Computed values

Crystal  Method  Remark  Activation enthalpy at 298 K relative to the separated reactants on the singlet surface [kJ mol⁻¹]
gas-phase silylation reaction Ta(N(CH3)2)5 + SiH4 → Ta(N(CH3)2)4(SiH3) + HN(CH3)2  r2SCAN-D4//ωB97X-D3(BJ)  not checked against measurements  107.6
gas-phase reaction SiH2I2 + HCl → SiHClI2 + H2  PBE0-D3(BJ)//ωB97X-D3(BJ)  the same calculation in ωB97M-V missed its lab check on activation energies  137.6